Ga4PAsSb2 in Cm, (010) surface, 4.1 Å film / RPBE / computed band gap: 1.44 eV
hexagonal GaInS₂ in P6̄m2, hexagonal, neutral vacancy on the Ga sublattice (VGa), 32-atom cell / PBE+D3(BJ) / mean outward displacement of first-shell atoms from the defect site: 0.124 Å / largest displacement magnitude among host-lattice atoms: 1.103 Å
CdCl2-type cobaltous chloride, nanosheet, 1 layer / LDA / largest atomic spin magnetic moment: 2.419 Bohr magnetons
W₃SeS₅, nanosheet / r²SCAN (remark: doubtful: the cell and its end members may not have kept one structure) / mixing energy relative to isostructural WS₂ and WSe₂ sheets: 0.363 meV atom⁻¹
monoclinic GeSi₃C₃Sn in Cm, monoclinic / GGA-PBEsol (remark: doubtful) / elastic-constant Debye temperature TD: 648.0 K
monoclinic AlGaInN₃ in Cm, monoclinic, (010) slab, 8.1 Å film / GGA-PBE / ionization potential (IP): 5.36 eV
orthorhombic Ta₃B₄ in Immm, orthorhombic / GGA-PBEsol / E_form: -0.83 eV/atom
α-Ga2O3 in R-3c / r²SCAN (remark: doubtful: it includes the strain energy of another functional's geometry) / E_form: -2.07 eV/atom [measured: Ga2O3 (monoclinic, C2/m): formation enthalpy -1089.1 kJ/mol (298 K)]
Ge₄Te₃Se, substitutional Sb impurity at the Te site (SbTe) (site 2 of 2) in a sheet, 8.33% Sb / GGA-PBEsol (remark: doubtful: the moment doesn't fit the electron count, so bands are partly filled on this k-mesh) / net spin magnetic moment per cell: 0.890 Bohr magnetons / largest atomic spin magnetic moment: 0.076 Bohr magnetons
BiMoN3, C substituting for N (1-fold site) in a sheet, 6.67% C / GGA-PBE / distance between the outermost atomic planes: 3.559 Å / mean distance between the dopant and the closest atom: 1.747 Å / relative variation of the area per atom: 0.088 %
MnP-type chromium(III) phosphide in Pnma, orthorhombic, (100) slab, 10.6 Å film / r²SCAN (remark: doubtful) / N(E) within ~0.2 eV of EF: 0.872 states/eV per atom
Pd2In3 in P-3m1, (10-10) surface, 8.0 Å film / PET-MAD-S 1.6 (machine-learned potential) / γ_surf: 1.23 J/m²
CaSrH₄, (010)-oriented slab, about 14 Å thick (on the ordered crystal's own axes) / HSE / computed band gap: 3.50 eV
orthorhombic platinum monosilicide, (001) slab, 6.0 Å film / GGA-PBEsol (remark: doubtful: it includes the strain energy of another functional's geometry) / γ_surf: 1.83 J/m²
hexagonal VWO₄ in P6̄m2, hexagonal / PBE+D3(BJ) / N(E) within ~0.4 eV of EF: 0.258 states/eV per atom / degree of spin polarisation around EF: -31.49 % / largest atomic spin magnetic moment: 0.538 Bohr magnetons
rock-salt zirconium(IV) carbide in Fm3̄m, cubic, (001) slab, 7.0 Å film / GGA-PBE (remark: doubtful: it includes the strain energy of another functional's geometry) / γ_surf: 1.60 J/m² [measured: ZrC (Fm-3m): mean surface energy 0.9 J/m²]